First-principles data

[HSE] AlAs, film with its surfaces parallel to the (10-10) planes, about 14 Å thick, with Sb for the outermost As: computed band gap = 1.20 eV
[r2SCAN+rVV10] BiSnSbTe4 (space group C2/m, monoclinic), freestanding sheet, 2 layers: mean electron mass = 0.13 m_e
[HSE] Hf3S5Se (space group P3m1), neutral Se vacancy, 36-atom cell: computed gap between filled and empty levels = 0.000 eV
[GGA-PBE] SnCdLa2O6 (space group P2_1/c, monoclinic): mean electron mass = 0.62 m_e